formula	space group	theory	formation energy [eV per atom]	observed
Hg3 La11 N5	Amm2	r²SCAN	-1.0	-
C2 Nb1 Pu1	I4₁/amd	r²SCAN	-0.4	-
Sr2VTcO6	Cmmm	r²SCAN+U	-2.7	-
Mn2 Mo1 O4	C2/c	r²SCAN+U+rVV10	-2.0	-
Cs1 F6 Ir1	I4̄m2	r²SCAN	-2.1	-
Br6 Cr1 Mn2	Pnnm	r²SCAN+U+rVV10	-1.1	-
K1 Li1 O5 Si2	P2₁	r²SCAN	-2.8	-
Cl5 Rb3 V1	P6₃/mcm	r²SCAN+rVV10	-2.1	-
Ag1 C2 N2 Rb2	P1̄	r²SCAN	-0.1	-
C4 K1 N4 Nb1	P422	GGA-PBEsol	0.3	-
dipotassium molybdate (K₂MoO₄)	C2/m	r²SCAN	-2.3	formation enthalpy = -1499 kJ/mol (monoclinic)
HoSBr	Pmmn	r²SCAN+rVV10	-2.3	-
VSI	P21/m	r²SCAN+rVV10	-1.0	-
In1 Na1 S2	I4₁/amd	GGA-PBE	-0.8	-
Gd1 O1 P1 Zn1	R3̄m	r²SCAN+rVV10	-2.1	-
K2FeF5	C2/m	r²SCAN	-2.9	-